Be(01-12) surface (space group No. 194), 15.8 Å slab, cut between atomic planes 0.44 Å apart, reconstructed in a cell of 2.26 × 10.60 Å, for the Be atom 0.94 Å below the outermost atom / r²SCAN / shortest Be-Be distance 2.122 Å